{"compound": "tetragonal GaHSe", "space_group": "No. 131", "method": "TASK", "calculated difference between the minimum direct gap and the fundamental gap with the TASK functional [eV]": 0.24}
{"compound": "ZrSnS", "space_group": "P4/nmm", "method": "Meep, on r2SCAN+rVV10", "photomask dense-line image contrast [%]": 92.2, "reticle-induced offset in best focus between two pitches [nm]": 9.2}